When the reaction C4H7O* + H2 → butanal + H* at a full inhibitor layer of butanal (bound by butanal → C4H7O* + ½ H2; 5.6 per nm²) on bare TiN(100) surface (1.78 nm² surface unit cell, gas-phase pressure of 10 Pa) is calculated with transition-state theory on rev-vdW-DF2//r²SCAN+rVV10 (remark: r2SCAN+rVV10 missed its lab check on layers' densities and losses), the Arrhenius activation energy for reaction from the adsorbed state (250 °C) is 0.70 eV, the log k (base 10, k in s⁻¹) for the surface reaction from the adsorbed state at 250 °C is 5.7, the common logarithm of the rate coefficient for the reverse process (per second) at 250 °C is 12.3, the Arrhenius activation energy for desorption of the gaseous product at 250 °C is 0.87 eV, the lg(k_des/s⁻¹) for gaseous product desorption, T = 250 °C is 10.6 and the log10 of the fraction of impinging molecules that react at 250 °C is -11.5.
We ran transition-state theory on rev-vdW-DF2//r²SCAN+rVV10 on the reaction C2H3O2* + H2O → AcOH + OH* at a full inhibitor layer of acetic acid (bound by AcOH + OH* → C2H3O2* + H2O; 6.7 per nm²) on amorphous HfO₂ with 6.7 OH/nm² (1.19 nm² surface unit cell, gas-phase pressure of 10 Pa) (remark: r2SCAN+rVV10 missed its lab check on layers' densities and losses; a lower path may exist; an unconfirmed saddle; one patch of a glass that a learned potential made; the loss may only thin the layer; the top comes before the co-reactant splits; with estimated vibrations) and found that its log10 of the site-normalised net rate (s⁻¹) at 150 °C, parallel reactions not considered is -5.5, its log10 of the site-normalised net rate (s⁻¹) at 250 °C, parallel reactions not considered is -3.8, its log10 of the site-normalised net rate (s⁻¹) at 350 °C, parallel reactions not considered is -2.7 and its log10 of the site-normalised net rate (s⁻¹) at 450 °C, parallel reactions not considered is -1.8.
When the reaction Ru(EtCp)(dmpd) → C14H19Ru* + H* (by C-H scission; Ru(EtCp)(dmpd) = (2,4-dimethylpentadienyl)(ethylcyclopentadienyl)ruthenium) at a full inhibitor layer of 3-hexyne (bound by hexyne → C6H9* + ½ H2; 2.7 per nm²) on clean Cu(111) (1.48 nm² supercell) is calculated with r²SCAN+rVV10 (remark: an unconfirmed saddle; the inhibitors move aside, over an unknown barrier), the interatomic distance between the reacting carbon and hydrogen atoms at the transition state is 2.05 angstrom, the interatomic distance between the reacting hydrogen and copper atoms at the transition state is 1.74 angstrom and the interatomic distance between the reacting carbon and copper atoms at the transition state is 3.36 angstrom.
When the reaction O-[C3H9Si]* + NiCp2 → O-Ni(C5H5)* + [C3H9Si]C5H5 (NiCp2 = bis(cyclopentadienyl)nickel) at a full inhibitor layer of (dimethylamino)trimethylsilane (bound by SiMe3(NMe2) + H* → SiC3H9* + C2H7N; 2.8 per nm²) on amorphous SiO₂ with 4.1 OH/nm² (1.45 nm² supercell) is calculated with r²SCAN+rVV10 (remark: not checked against measurements; one patch of a glass that a learned potential made; the slab has a lower form), the transition-state energy relative to the separated reactants is 2.73 eV, the activation barrier relative to the adsorbed state is 3.28 eV and the energy of the separated products relative to the separated reactants is 1.83 eV.
When the reaction Hf(NMe2)4 → C8H23HfN4* + H* (by C-H scission; Hf(NMe2)4 = tetrakis(dimethylamido)hafnium) at a full inhibitor layer of pentanenitrile (bound by BuCN → C5H8N* + ½ H2; 2.5 per nm²) on bare Ru(0001) (1.57 nm² cell, gas at 10 Pa) is calculated with transition-state theory on r²SCAN+rVV10 (remark: not checked against measurements; with estimated vibrations), the Arrhenius activation energy for reaction from the adsorbed state (250 °C) is 0.38 eV, the log₁₀ of the Arrhenius prefactor for the surface reaction starting from the adsorbed state, in s⁻¹, at 250 °C is 8.6, the log k (base 10, k in s⁻¹) for the surface reaction from the adsorbed state at 250 °C is 5.0, the common logarithm of the rate coefficient for the reverse process (per second) at 250 °C is 8.6 and the log10 of the fraction of impinging molecules that react at 250 °C is -6.8.
We ran r²SCAN+rVV10 on WF6 adsorbed on a full inhibitor layer of acetylacetone (enol) (bound by Hacac → C5H7O2* + ½ H2; 2.7 per nm²) on bare W(110) (1.48 nm² cell) (remark: not checked against measurements; the adsorbed precursor is ionized, so this holds only at about one per cell) and found that its non-dissociative adsorption energy (negative if bound) is -0.78 eV.
We ran transition-state theory on r²SCAN+rVV10 on the reaction C4H11OSi* → CH3* + C3H8OSi* at a full inhibitor layer of methoxytrimethylsilane (bound by SiMe3(OMe) → SiC4H11O* + ½ H2; 2.6 per nm²) on clean Mo(110) (1.54 nm² supercell) (remark: this method missed its lab check on layers' densities and losses; a higher saddle may lie on the way; faster ways of decomposing weren't searched; other bonds change too; the product can fall back, so it assumes a further step that takes 1 s; the products may lie far above their lowest places; with estimated vibrations) and found that its log10 of the site-normalised net rate (s⁻¹) at 150 °C, parallel reactions not considered is 0.0, its log10 of the site-normalised net rate (s⁻¹) at 250 °C, parallel reactions not considered is -0.1, its log10 of the site-normalised net rate (s⁻¹) at 350 °C, parallel reactions not considered is -0.2 and its log10 of the site-normalised net rate (s⁻¹) at 450 °C, parallel reactions not considered is -0.2.